Simulation summary

According to r2SCAN+rVV10, CsAgSnCl<sub>6</sub> (space group P312, trigonal) has a mean Bader charge (Cs) of 0.90 e, a mean Bader charge (Ag) of 0.64 e, a mean Bader charge (Sn) of 2.15 e and a mean Bader charge (Cl) of -0.61 e.
At the r²SCAN level, CdBeSe<sub>2</sub> (space group Pmc2<sub>1</sub>, orthorhombic) shows a mean Bader charge (Cd) of 0.81 e, a mean Bader charge (Be) of 1.64 e and a mean Bader charge (Se) of -1.22 e.
At the r²SCAN level, Cu<sub>5</sub>ScS<sub>4</sub> (space group Immm, orthorhombic) shows a mean Bader charge (Cu) of 0.51 e, a mean Bader charge (Sc) of 1.81 e and a mean Bader charge (S) of -1.09 e.
At the r²SCAN level, RhSe (space group R3m, rhombohedral) shows a mean Bader charge (Rh) of 0.21 e and a mean Bader charge (Se) of -0.21 e.